substitutional In on the Al site near the amorphous Al2O3/bixbyite In2O3(001) interface, 1.7 Å from interface 1 in a-Al2O3, coordinated by 4 O
functional: r2SCAN meta-GGA
remark: one site in one model; shallow levels aren't counted
q (stable for all E_F in the bixbyite In2O3 gap): 0.00 e